Computed values

VMo2S4 in C2/m by r2SCAN meta-GGA → magnetic moment 0.4 μB/atom
GdYIn2Al4 in P4/mmm by HSE12s → computed band gap Eg 0.0 eV
MnFeNi4Ga2 in P4/mmm, [001] axis strained uniaxially by +3% by AM05 (remark: doubtful: the result may owe much to the strain of another method's geometry) → electronic density of states near the Fermi level (within about 0.2 eV) 0.858 states/eV per atom
In3Al2N2P3 in R3m by DFT (PBEsol) → volume per atom 19 A^3/atom